Computed values

Crystal & Space group & System & Theory & Remark & Result \\
\hline
Ba$_2$SrSn$_3$O$_9$ & #12 & keeping the Ba$_2$SrTi$_3$O$_9$ lattice & PBE0 & - & calculated band gap E$_g$ 5.1 eV \\
Ag2CuSbSe4 & Fmm2 & - & DFT-PBEsol & - & lattice parameter along the a axis 8.101 Å; unit-cell edge length b 8.117 Å; unit cell dimension c 12.16 Å; crystallographic density D$_x$ 5.955 g cm⁻³; average distance from each atom to its closest neighbor 2.459 Å \\
Mn$_4$Co$_2$GaSi & #115 & +2.4% (001) biaxial strain, out-of-plane dimension fixed & DFT-PBEsol & doubtful & magnetization M 0.6 Bohr magnetons per atom \\
CdCuZn2O4 & P2/m & at 8 GPa & DFT-r2SCAN & - & maximum first-shell bond length around oxygen 2.326 Å; change in cell volume -4.433 % \\
Na$_4$CdAs$_2$ & #166 & +2.4% (0001) biaxial strain & DFT-r2SCAN & - & calculated smallest valence-to-conduction band gap at the same k-point 1.022 eV \\
fergusonite lutetium orthoniobate & #15 & - & DFT-PBEsol & - & volume 12 Å³/atom \\
Ag$_2$MgSiS$_4$ & #31 & - & DFT-PBEsol & - & ΔH$_f$ -0.7 eV per atom \\
Nb$_4$Ag & #87 & keeping the Mo$_4$Ag lattice & DFT-PBEsol & - & compression modulus 260 GPa \\